Simulation summary

[r²SCAN+U] La1 O24 P6 Ti4 [P1]: zz component of the La electric-field-gradient tensor in its principal axis system = -32.1 ×10²¹ V/m², EFG asymmetry parameter η at the La site = 0.06, magnitude of the La quadrupole coupling constant = 160 MHz, La NQR frequency ν_NQR (highest line) = 34.2 MHz
[r2SCAN] Al1 Hf6 Sn2 [P-62m]: zz component of the Al electric-field-gradient tensor in its principal axis system = -1.76 ×10²¹ V/m², EFG asymmetry parameter η at the Al site = 0.00, magnitude of the Al quadrupole coupling constant = 6.25 MHz, Al NQR frequency ν_NQR (highest line) = 1.87 MHz, zz component of the Sn electric-field-gradient tensor in its principal axis system = 9.87 ×10²¹ V/m², EFG asymmetry parameter η at the Sn site = 0.00
[r²SCAN+U+rVV10] K3InCr2Cl9 [P-3m1]: zz component of the In electric-field-gradient tensor in its principal axis system = -1.06 ×10²¹ V/m², EFG asymmetry parameter η at the In site = 0.00, magnitude of the In quadrupole coupling constant = 19.7 MHz, In NQR frequency ν_NQR (highest line) = 3.29 MHz, zz component of the Cr electric-field-gradient tensor in its principal axis system = 0.00 ×10²¹ V/m²
[r²SCAN+U] Cu3 F12 Rb2 Rh1 [R-3m]: zz component of the Rb electric-field-gradient tensor in its principal axis system = 0.50 ×10²¹ V/m², EFG asymmetry parameter η at the Rb site = 0.23, magnitude of the Rb quadrupole coupling constant = 1.61 MHz, Rb NQR frequency ν_NQR (highest line) = 0.814 MHz, zz component of the Cu electric-field-gradient tensor in its principal axis system = -21.3 ×10²¹ V/m², EFG asymmetry parameter η at the Cu site = 0.09
[r2SCAN] As2 Fe4 Zr1 [P42/mnm]: zz component of the As electric-field-gradient tensor in its principal axis system = -1.81 ×10²¹ V/m², EFG asymmetry parameter η at the As site = 0.79, magnitude of the As quadrupole coupling constant = 13.6 MHz, As NQR frequency ν_NQR (highest line) = 7.46 MHz
[r2SCAN] YCoGa [C2/m]: zz component of the Ga electric-field-gradient tensor in its principal axis system = 7.76 ×10²¹ V/m², EFG asymmetry parameter η at the Ga site = 0.77, magnitude of the Ga quadrupole coupling constant = 32.1 MHz, Ga NQR frequency ν_NQR (highest line) = 17.5 MHz
[r2SCAN] K1 Mo2 O8 Tl1 [P-3m1]: zz component of the K electric-field-gradient tensor in its principal axis system = -2.46 ×10²¹ V/m², EFG asymmetry parameter η at the K site = 0.00, magnitude of the K quadrupole coupling constant = 3.59 MHz, K NQR frequency ν_NQR (highest line) = 1.79 MHz, zz component of the Tl electric-field-gradient tensor in its principal axis system = -7.64 ×10²¹ V/m², EFG asymmetry parameter η at the Tl site = 0.00
[r2SCAN] Mg2 Pd2 Sc1 Zn2 [C2/m]: zz component of the Sc electric-field-gradient tensor in its principal axis system = 2.96 ×10²¹ V/m², EFG asymmetry parameter η at the Sc site = 0.04, magnitude of the Sc quadrupole coupling constant = 15.8 MHz, Sc NQR frequency ν_NQR (highest line) = 3.38 MHz, zz component of the Mg electric-field-gradient tensor in its principal axis system = 0.06 ×10²¹ V/m², EFG asymmetry parameter η at the Mg site = 0.50
[r2SCAN] Al4 Cu1 Rh5 [P4/mmm]: zz component of the Cu electric-field-gradient tensor in its principal axis system = 0.61 ×10²¹ V/m², EFG asymmetry parameter η at the Cu site = 0.00, magnitude of the Cu quadrupole coupling constant = 3.23 MHz, Cu NQR frequency ν_NQR (highest line) = 1.61 MHz
[r²SCAN+rVV10] Ga2 Te4 Zn1 [P-42m]: zz component of the Zn electric-field-gradient tensor in its principal axis system = -0.176 ×10²¹ V/m², EFG asymmetry parameter η at the Zn site = 0.00, magnitude of the Zn quadrupole coupling constant = 0.520 MHz, Zn NQR frequency ν_NQR (highest line) = 0.156 MHz, zz component of the Ga electric-field-gradient tensor in its principal axis system = 0.32 ×10²¹ V/m², EFG asymmetry parameter η at the Ga site = 0.08
[r2SCAN] Cu3 Ge1 Mn2 [P63/mmc]: zz component of the Mn electric-field-gradient tensor in its principal axis system = -1.58 ×10²¹ V/m², EFG asymmetry parameter η at the Mn site = 0.17, magnitude of the Mn quadrupole coupling constant = 12.6 MHz, Mn NQR frequency ν_NQR (highest line) = 3.75 MHz, zz component of the Cu electric-field-gradient tensor in its principal axis system = -3.39 ×10²¹ V/m², EFG asymmetry parameter η at the Cu site = 0.31
[r²SCAN+U] Ca1 Co1 Np1 O6 [P-31c]: zz component of the Ca electric-field-gradient tensor in its principal axis system = -1.72 ×10²¹ V/m², EFG asymmetry parameter η at the Ca site = 0.00, magnitude of the Ca quadrupole coupling constant = 1.69 MHz, Ca NQR frequency ν_NQR (highest line) = 0.363 MHz, zz component of the Co electric-field-gradient tensor in its principal axis system = -2.25 ×10²¹ V/m², EFG asymmetry parameter η at the Co site = 0.00